Within r2SCAN, TbCoC2 in Amm2, No. 38 is found to have a ρ_ph(300 K) along the best-conducting direction (r2SCAN) of 47.69 μΩ-cm, a resistivity anisotropy ρ_max/ρ_min (r2SCAN) of 1.39, a phonon contribution to the resistivity at 77 K (Ziman formula, r2SCAN meta-GGA) of 5.04 μΩ-cm, a relative temperature coefficient of the electron-phonon resistivity, d(ln ρ)/dT, at room temperature of 0.446 % per K, a τ_Drude (300 K, r2SCAN) of 19.2 fs and an intraband plasma energy at the r2SCAN level of 2.15 eV.
Within r2SCAN, AcB4 in P4/mbm is found to have a ρ_ph(300 K) along the best-conducting direction (r2SCAN) of 13.95 μΩ-cm, a resistivity anisotropy ρ_max/ρ_min (r2SCAN) of 2.07, a resistivity due to phonon scattering at 77 K, calculated with Ziman's formula of 1.65 μΩ-cm, a r2SCAN phonon-limited TCR at room temperature of 0.527 % per K, a τ_Drude (300 K, r2SCAN) of 31.7 fs and an intraband plasma energy at the r2SCAN level of 2.69 eV.
Within r2SCAN, Hf2B2C in P6_3/mmc, No. 194 is found to have a ρ_ph(300 K) along the best-conducting direction (r2SCAN) of 7.26 μΩ-cm, a resistivity anisotropy ρ_max/ρ_min (r2SCAN) of 1.46, a phonon contribution to the resistivity at 77 K (Ziman formula, r2SCAN meta-GGA) of 0.76 μΩ-cm, a relative temperature coefficient of the electron-phonon resistivity, d(ln ρ)/dT, at room temperature of 0.498 % per K, a τ_Drude (300 K, r2SCAN) of 34.3 fs and an intraband plasma energy at the r2SCAN level of 3.94 eV.
Within r2SCAN, V3CoBe3B2 in P-62m, No. 189 is found to have a ρ_ph(300 K) along the best-conducting direction (r2SCAN) of 59.78 μΩ-cm, a resistivity anisotropy ρ_max/ρ_min (r2SCAN) of 1.32, a phonon contribution to the resistivity at 77 K (Ziman formula, r2SCAN meta-GGA) of 4.82 μΩ-cm, a r2SCAN phonon-limited TCR at room temperature of 0.428 % per K, a τ_Drude (300 K, r2SCAN) of 8.5 fs and an intraband plasma energy at the r2SCAN level of 2.97 eV.
Within r2SCAN, TaNbMo2C2N2 in Pmm2, No. 25 is found to have a ρ_ph(300 K) along the best-conducting direction (r2SCAN) of 15.67 μΩ-cm, a resistivity anisotropy ρ_max/ρ_min (r2SCAN) of 1.47, a phonon contribution to the resistivity at 77 K (Ziman formula, r2SCAN meta-GGA) of 1.15 μΩ-cm, a r2SCAN phonon-limited TCR at room temperature of 0.510 % per K, a τ_Drude (300 K, r2SCAN) of 62.7 fs and an intraband plasma energy at the r2SCAN level of 2.07 eV.
KCaAu10 in Pmmm was studied in r2SCAN, where its ρ_ph(300 K) along the best-conducting direction (r2SCAN) equals 7.90 μΩ-cm.
DyCdGa in P-62m was studied in r2SCAN, where its ρ_ph(300 K) along the best-conducting direction (r2SCAN) equals 23.98 μΩ-cm, its resistivity anisotropy ρ_max/ρ_min (r2SCAN) equals 3.27, its phonon contribution to the resistivity at 77 K (Ziman formula, r2SCAN meta-GGA) equals 8.21 μΩ-cm, its r2SCAN phonon-limited TCR at room temperature equals 0.351 % per K, its τ_Drude (300 K, r2SCAN) equals 36.2 fs and its intraband plasma energy at the r2SCAN level equals 1.74 eV.
rock-salt ScSe was studied in r2SCAN, where its ρ_ph(300 K) along the best-conducting direction (r2SCAN) equals 66.60 μΩ-cm, its resistivity anisotropy ρ_max/ρ_min (r2SCAN) equals 1.00, its phonon contribution to the resistivity at 77 K (Ziman formula, r2SCAN meta-GGA) equals 14.56 μΩ-cm, its r2SCAN phonon-limited TCR at room temperature equals 0.342 % per K, its τ_Drude (300 K, r2SCAN) equals 2.0 fs and its intraband plasma energy at the r2SCAN level equals 6.01 eV.
Sc2PS in R-3m, No. 166 was studied in r2SCAN, where its ρ_ph(300 K) along the best-conducting direction (r2SCAN) equals 14.19 μΩ-cm, its resistivity anisotropy ρ_max/ρ_min (r2SCAN) equals 1.20, its phonon contribution to the resistivity at 77 K (Ziman formula, r2SCAN meta-GGA) equals 1.35 μΩ-cm, its r2SCAN phonon-limited TCR at room temperature equals 0.398 % per K, its τ_Drude (300 K, r2SCAN) equals 12.7 fs and its intraband plasma energy at the r2SCAN level equals 5.06 eV.
Within r2SCAN, Cu2PdTe3 in P63/mmc is found to have a ρ_ph(300 K) along the best-conducting direction (r2SCAN) of 48.61 μΩ-cm, a resistivity anisotropy ρ_max/ρ_min (r2SCAN) of 1.43, a phonon contribution to the resistivity at 77 K (Ziman formula, r2SCAN meta-GGA) of 12.82 μΩ-cm, a r2SCAN phonon-limited TCR at room temperature of 0.343 % per K, a τ_Drude (300 K, r2SCAN) of 6.2 fs and an intraband plasma energy at the r2SCAN level of 3.61 eV.